Calculated properties

Q: What does r2SCAN on HSE06 geometries give for boron on the silicon site in low quartz (SiO$_2$) (charge +1, spin 1, about C2 symmetry, nucleus: O with 1 B at 1.47 Å and 1 Si at 1.69 Å, with the most spin, mean of 2 alike) (remark: a lower, rearranged state exists; HSE06, which gave the structure, may spread the hole too far)?
A: The quadrupole coupling eQVzz/h of ¹⁷O is 8.31 MHz and the net spin on the atom (in its Voronoi cell) is 0.494 electrons.

Task: estimate the r2SCAN on HSE06 geometries result for Ru on Hf's site in monoclinic HfO2 (space group P21/c) (charge 0, spin 1, about C1 symmetry, nucleus: O with 3 Hf at 2.08 to 2.14 Å, 2.68 Å from the atom with the most spin).
Answer: quadrupole coupling eQVzz/h of ¹⁷O 1.31 MHz and net spin on the atom (in its Voronoi cell) 0.050 electrons

Task: estimate the r2SCAN on HSE06 geometries result for a vacant aluminum site in theta-Al$_2$O$_3$ (space group C2/m, No. 12) (charge +1, spin 1, on the Al site with 4 O at a mean 1.77 Å, about C1 symmetry, nucleus: O with 4 Al at 1.81 to 2.03 Å, 2.65 Å from the atom with the most spin) (remark: the state is in doubt).
Answer: quadrupole coupling eQVzz/h of ¹⁷O -1.06 MHz and net spin on the atom (in its Voronoi cell) 0.032 electrons

Q: What does r2SCAN on HSE06 geometries give for a vacancy of O next to a vacancy of O in Si2N2O (space group Cmc21) (charge +1, spin 1/2, about Cs symmetry, nucleus: O with 2 Si at 1.63 to 1.64 Å, 3.61 Å from the atom with the most spin, mean of 2 alike) (remark: this charge is never the stable one)?
A: The quadrupole coupling eQVzz/h of ¹⁷O is -5.35 MHz and the net spin on the atom (in its Voronoi cell) is 0.003 electrons.

Q: What does r2SCAN on HSE06 geometries give for As on Zr's site in monoclinic ZrO2 (space group P21/c) (charge -2, spin 1/2, about C1 symmetry, nucleus: O with 3 Zr at 2.06 to 2.17 Å, 3.34 Å from the atom with the most spin) (remark: this charge is never the stable one; the sign means little, as η is near 1)?
A: The quadrupole coupling eQVzz/h of ¹⁷O is -0.59 MHz.

Task: estimate the r2SCAN on HSE06 geometries result for a zinc antisite on the gallium site next to hydrogen in an interstitial position in InGaZnO$_4$ (space group P2/m, No. 10) (Ga and Zn ordered in rows, charge +1, spin 1/2, about C1 symmetry, nucleus: O with 1 Zn at 1.97 Å and 3 In at 2.17 to 2.19 Å, 2.88 Å from the atom with the most spin).
Answer: quadrupole coupling eQVzz/h of ¹⁷O -1.19 MHz and net spin on the atom (in its Voronoi cell) 0.070 electrons